Calculations on a (100) slab of orthorhombic silver(I) selenide (9.0 Å film) with MACE-MPA-0+D3(BJ) (machine-learned potential) yield a surface energy of 0.6 J/m².
Calculations on a (11-20) slab of rhombohedral Al2PAs in R3m, #160 (11.9 Å film) with PBE+D3 (remark: doubtful: it includes the strain energy of another functional's geometry) yield a surface energy of 1.0 J/m².
Calculations on a (010) slab of monoclinic NiCu5 in C2/m, #12 (7.2 Å film) with PBEsol (remark: doubtful: it includes the strain energy of another functional's geometry) yield a surface energy of 1.9 J/m².
Calculations on a (100) slab of monoclinic tantalum diarsenide (TaAs2) in C2/m, #12 (4.1 Å film) with PBEsol yield a surface energy of 1.3 J/m².
Calculations on a (110) slab of tetragonal HfTaC2 in P4/mmm, #123 (4.5 Å film) with optB88-vdW (remark: doubtful: it includes the strain energy of another functional's geometry) yield a surface energy of 2.0 J/m².
With MACE-MPA-0 (machine-learned potential), we obtain for a (11-20) slab of rhombohedral CdCoTe2 in R3m, #160 (6.4 Å film) (remark: not the ground state) a surface energy of 0.1 J/m².
Calculations on a (100) slab of orthorhombic zirconium cobalt hydride (ZrCoH3) in Cmcm, #63 (3.5 Å film) with PBEsol yield a surface energy of 1.8 J/m².
With MS2, we obtain for the (110) surface of AlSb in F-43m (13.2 Å film) (remark: doubtful: it includes the strain energy of another functional's geometry) a surface energy of 0.7 J/m².